First-principles data

| compound | space group | system | functional | remark | result |
|---|---|---|---|---|---|
| trigonal BaMnP<sub>2</sub>Se<sub>8</sub> | P-3, #147 | substitutional silicon on the phosphorus site, 1 in 6 | r2SCAN+rVV10 | doubtful: the moment doesn't fit the electron count, so bands are partly filled on this k-mesh | net spin moment of the cell 8.258 μB; largest spin moment on one atom 3.395 μB |
| hexagonal silver aluminium oxide (AgAlO<sub>2</sub>) | P6<sub>3</sub>/mmc, #194 | substitutional platinum on the aluminum site, 1 in 8 | r²SCAN | doubtful | net spin moment of the cell 0.188 μB; largest spin moment on one atom 0.086 μB |
| rhombohedral magnesium telluride (MgTe) | R3m, #160 | substitutional bismuth on the tellurium site (site 1 of 3), 1 in 21 | vdW-DF-C09 | - | net spin moment of the cell 1 μB; largest spin moment on one atom 0.542 μB |
| rhombohedral Al<sub>2</sub>O<sub>6</sub>SnZn | R3, #146 | neutral zinc antisite on the aluminum site (site 2 of 2), 40-atom cell | GGA-PBEsol | - | net spin moment of the cell 1 μB; largest spin moment on one atom 0.093 μB |
| 1T-platinum disulphide | P-3m1, #164 | substitutional niobium on the platinum site, 1 in 9 | rVV10 | doubtful | net spin moment of the cell 0.000 μB; largest spin moment on one atom 0.000 μB |
| orthorhombic ordered In<sub>0.5</sub>Ga<sub>0.5</sub>N | Amm2, #38 | neutral vacant gallium site (site 2 of 2), 32-atom cell | GGA-PBEsol | - | net spin moment of the cell 2.986 μB; largest spin moment on one atom 0.511 μB |
| triclinic MoNb<sub>2</sub>O<sub>8</sub> | P1, #1 | substitutional tin on the niobium site (site 2 of 2), 1 in 6 | GGA-PBEsol | doubtful | net spin moment of the cell 0.166 μB; largest spin moment on one atom 0.028 μB |
| BaCa2MgSi2O8 | P-3 | Na substituting for Ca, 1 in 6 | r²SCAN | - | net spin moment of the cell 1 μB; largest spin moment on one atom 0.193 μB |
| TiSiC2 | R3m | V substituting for Ti (site 2 of 2), 1 in 8 | r²SCAN | - | net spin moment of the cell 0.996 μB; largest spin moment on one atom 0.214 μB |
| monoclinic Pb<sub>5</sub>Se<sub>3</sub>SnTe<sub>3</sub> | Cm, #8 | neutral tin antisite on the tellurium site (site 1 of 3), 36-atom cell | optB88-vdW | doubtful: the moment doesn't fit the electron count, so bands are partly filled on this k-mesh | net spin moment of the cell 0.545 μB; largest spin moment on one atom 0.118 μB |
| monoclinic Br<sub>6</sub>CuMn | C2/m, #12 | substitutional iron on the copper site, 1 in 4 | rVV10 | - | net spin moment of the cell 13.43 μB; largest spin moment on one atom 3.506 μB |
| zinc-blende ZnO | - | substitutional silver on the zinc site, 1 in 16 | GGA-PBEsol | doubtful: the moment doesn't fit the electron count, so bands are partly filled on this k-mesh | net spin moment of the cell 0.892 μB; largest spin moment on one atom 0.215 μB |
| wurtzite indium mononitride | P6<sub>3</sub>mc, #186 | substitutional iron on the indium site, 1 in 18 | LMBJ | - | net spin moment of the cell 5 μB; largest spin moment on one atom 3.924 μB |
| BaWO4 | C2/c | Ge substituting for W, 1 in 4 | r²SCAN | - | net spin moment of the cell 2 μB; largest spin moment on one atom 0.589 μB |
| rhombohedral Co<sub>3</sub>FeMg<sub>2</sub> | R-3m, #166 | substitutional gallium on the cobalt site, 1 in 12 | r²SCAN | doubtful | net spin moment of the cell 26.22 μB |
| monoclinic diniobium pentoxide (Nb<sub>2</sub>O<sub>5</sub>) | C2/m, #12 | substitutional chromium on the niobium site, 1 in 8 | r²SCAN | doubtful: it relaxed to a cell whose proportions differ from the given one's by over 8% | net spin moment of the cell 1 μB; largest spin moment on one atom 0.824 μB |
| trigonal Ga<sub>4</sub>In<sub>2</sub>PSb<sub>5</sub> | P3m1, #156 | neutral vacant antimony site (site 5 of 5), 48-atom cell | HSE06 | doubtful | net spin moment of the cell 0.000 μB; largest spin moment on one atom 0.000 μB |
| CmO2 | Fm-3m | Ta substituting for Cm, 1 in 8 | GGA-PBEsol | - | net spin moment of the cell 43 μB; largest spin moment on one atom 5.937 μB |
| rhombohedral ordered In<sub>0.8</sub>Ga<sub>0.2</sub>N | R3m, #160 | neutral vacant nitrogen site (site 3 of 5), 30-atom cell | LDA | doubtful | net spin moment of the cell 0.000 μB; largest spin moment on one atom 0.000 μB |
| CaF2 | Pnma | neutral H interstitial, 24-atom cell | AK13 | - | net spin moment of the cell 1 μB; largest spin moment on one atom 0.435 μB |
| rhombohedral CuO<sub>2</sub>Sc | - | substitutional cadmium on the copper site, 1 in 7 | r2SCAN+rVV10 | doubtful | net spin moment of the cell 0.482 μB; largest spin moment on one atom 0.055 μB |
| rhombohedral Cd<sub>3</sub>MgO<sub>6</sub>Zn<sub>2</sub> | R3, #146 | neutral vacant cadmium site, 24-atom cell | r²SCAN | - | net spin moment of the cell 2 μB; largest spin moment on one atom 0.469 μB |
| CaWO4 | I41/a | Au substituting for W, 1 in 8 | GGA-PBEsol | - | net spin moment of the cell 3 μB; largest spin moment on one atom 0.617 μB |
| monoclinic BaO<sub>4</sub>SiSr | P2<sub>1</sub>/m, #11 | neutral vacant strontium site, 28-atom cell | GGA-PBEsol | - | net spin moment of the cell 2 μB; largest spin moment on one atom 0.337 μB |